{"formula": "a 5-atom Ni cluster on bare WC(0001), ending in W", "case": "lowest heaped or upright form", "xc": "r2SCAN+rVV10", "minimum Ni-Ni interatomic distance in the cluster [Å]": 2.28, "d_min to surface W [Å]": 2.39, "Q_Bader of the cluster [e]": -1.43, "sum of the Hirshfeld spin moments of the cluster atoms [μB]": 2.2, "adhesion energy relative to the free cluster frozen in its supported geometry (positive = bound) [eV]": 13.12}